Computed values

Task: estimate the optB88-vdW result for niobium selenide (Nb₃Se₂) [I4/mmm].
Answer: density of states N(E) averaged over approximately EF ± 0.2 eV 0.425 states/eV per atom

Task: estimate the hybrid DFT (HSE06) result for a (110)-oriented film of Ir₂CoZn intermetallic (thickness ~8 Å, Ni replacing the outermost Co atoms).
Answer: density of states N(E) averaged over approximately EF ± 0.2 eV 0.354 states/eV per atom, spin polarization P close to the Fermi level 18.94 % and maximum spin magnetic moment on a single atom 1.961 Bohr magnetons

Task: estimate the hybrid DFT (HSE06) result for Be₆NiZn intermetallic [R3̄m].
Answer: density of states N(E) averaged over approximately EF ± 0.2 eV 0.156 states/eV per atom

Q: What does DFT (r2SCAN) give for TaMoS₃Se [Cm]?
A: The density of states N(E) averaged over approximately EF ± 0.2 eV is 0.478 states/eV per atom.

Q: What does DFT-PBEsol give for the (001) face of ScPtAl intermetallic [Pnma] (thickness t = 11.3 Å)?
A: The density of states N(E) averaged over approximately EF ± 0.2 eV is 0.623 states/eV per atom.

Task: estimate the DFT (r2SCAN) result for a (101̄0)-oriented film of TiV₂ intermetallic (thickness ~13 Å, Nb replacing the outermost V atoms).
Answer: density of states N(E) averaged over approximately EF ± 0.2 eV 1.639 states/eV per atom

Q: What does DFT-PBEsol give for the (010) face of gold zinc germanide (Au₄ZnGe) [Fddd] (thickness t = 4.5 Å)?
A: The density of states N(E) averaged over approximately EF ± 0.2 eV is 0.439 states/eV per atom.

Task: estimate the DFT-PBEsol result for the (001) face of Au₅Cu₄Ga₂ intermetallic [C2/m] (thickness t = 9.6 Å).
Answer: density of states N(E) averaged over approximately EF ± 0.2 eV 0.353 states/eV per atom

Task: estimate the HISS result for the (101̄0) face of WNi₂ intermetallic [P6/mmm] (thickness t = 10.5 Å).
Answer: density of states N(E) averaged over approximately EF ± 0.2 eV 0.683 states/eV per atom

Task: estimate the DFT (r2SCAN) result for a (010)-oriented film of elemental gallium (thickness ~12 Å, In replacing the outermost Ga atoms) (remark: doubtful).
Answer: density of states N(E) averaged over approximately EF ± 0.2 eV 0.368 states/eV per atom

Task: estimate the DFT (r2SCAN) result for ordered Ta₁.₅Nb₀.₅Mo (110) [P4/mmm] (thickness t = 6.8 Å) (remark: doubtful).
Answer: density of states N(E) averaged over approximately EF ± 0.2 eV 0.989 states/eV per atom

Q: What does r²SCAN+rVV10 give for B1 yttrium monoselenide?
A: The density of states N(E) averaged over approximately EF ± 0.2 eV is 0.491 states/eV per atom and the ⟨vF⟩ is 8.568 10⁵ m/s.

Q: What does DFT-PBEsol give for the (100) surface of WZnAl2 [I-4m2] (3.7 Å film)?
A: The density of states N(E) averaged over approximately EF ± 0.2 eV is 0.759 states/eV per atom.

Task: estimate the hybrid DFT (HSE06) result for the (110) surface of CdHg2Te3 [F222] (4.5 Å film) (remark: doubtful).
Answer: density of states N(E) averaged over approximately EF ± 0.2 eV 0.261 states/eV per atom

Task: estimate the DFT (r2SCAN) result for the (101̄0) face of PtCu₂ intermetallic [P3̄m1] (thickness t = 9.2 Å).
Answer: density of states N(E) averaged over approximately EF ± 0.2 eV 0.495 states/eV per atom

Q: What does DFT-PBEsol give for the (010) face of IrRh intermetallic [Pmmn] (thickness t = 11.4 Å)?
A: The density of states N(E) averaged over approximately EF ± 0.2 eV is 1.167 states/eV per atom.